## KCl3 (R-3m)
PBEsol results
elastic stiffness c11: 11.00 GPa
elastic stiffness c12: 8.89 GPa
elastic stiffness c13: 9.64 GPa
elastic stiffness c33: 22.51 GPa
elastic stiffness c44: 0.38 GPa

## Y₆IrSe₁₂ (R3̄, no. 148)
MACE-MPA-0 (machine-learned potential) results
elastic stiffness c11: 61.47 GPa
elastic stiffness c12: 44.10 GPa
elastic stiffness c13: 33.21 GPa
elastic stiffness c33: 52.69 GPa
elastic stiffness c44: 9.01 GPa

## Pb3ZnSe4 (P-43m)
GFN1-xTB (tight binding) results
elastic stiffness c11: 52.77 GPa
elastic stiffness c12: 40.35 GPa
elastic stiffness c44: -20.08 GPa

## barium selenide (P6₃mc, no. 186)
SG4 results
remark: doubtful: the cell is unstable against strain in DFT
elastic stiffness c11: 32.57 GPa
elastic stiffness c12: 48.11 GPa
elastic stiffness c13: 4.27 GPa
elastic stiffness c33: 42.06 GPa
elastic stiffness c44: 7.97 GPa

## InAg2Sb (P4/mmm)
r²SCAN results
remark: doubtful: the cell is unstable against strain in DFT
elastic stiffness c11: 70.31 GPa
elastic stiffness c12: 83.05 GPa
elastic stiffness c13: 33.93 GPa
elastic stiffness c33: 104.6 GPa
elastic stiffness c44: -4.66 GPa

## Pb₂H₃Br (P3̄m1, no. 164)
SevenNet-0 (machine-learned potential) results
remark: doubtful: it relaxed to a cell whose proportions differ from the given one's by over 8%
elastic stiffness c11: -44.21 GPa
elastic stiffness c12: 132.8 GPa
elastic stiffness c13: 29.16 GPa
elastic stiffness c33: 51.91 GPa
elastic stiffness c44: 13.47 GPa

## CoFe₇ (Fm3̄m, no. 225)
r²SCAN results
remark: doubtful: the cell is unstable against strain in DFT
elastic stiffness c11: 30.83 GPa
elastic stiffness c12: 248.1 GPa
elastic stiffness c44: -17.74 GPa

## CClP (I4mm, no. 107), at 1.5 GPa
r²SCAN+D3(BJ) results
elastic stiffness c11: 11.55 GPa
elastic stiffness c12: 17.29 GPa
elastic stiffness c13: 5.99 GPa
elastic stiffness c33: 40.89 GPa
elastic stiffness c44: -3.42 GPa

## Ti₅Mo (P3̄m1, no. 164)
r²SCAN results
remark: doubtful: the cell is unstable against strain in DFT
elastic stiffness c11: 4.35 GPa
elastic stiffness c12: 277.6 GPa
elastic stiffness c13: 110.3 GPa
elastic stiffness c33: 186.7 GPa
elastic stiffness c44: -7.30 GPa

## Ta₃Pt₃Cu₄ (P3m1, no. 156)
EAM (force field) results
elastic stiffness c11: 211.4 GPa
elastic stiffness c12: 228.1 GPa
elastic stiffness c13: 96.93 GPa
elastic stiffness c33: 227.4 GPa
elastic stiffness c44: 25.26 GPa

## Cr4Fe2PtNi3 (P4mm)
MACE-MPA-0 (machine-learned potential) results
elastic stiffness c11: 156.6 GPa
elastic stiffness c12: 204.2 GPa
elastic stiffness c13: 138.0 GPa
elastic stiffness c33: 212.0 GPa
elastic stiffness c44: 126.3 GPa

## Al₃B₂N₃As₂ (R3m, no. 160)
PET-MAD-S 1.6 (machine-learned potential) results
elastic stiffness c11: 212.1 GPa
elastic stiffness c12: 128.7 GPa
elastic stiffness c13: 11.06 GPa
elastic stiffness c33: 195.3 GPa
elastic stiffness c44: -11.10 GPa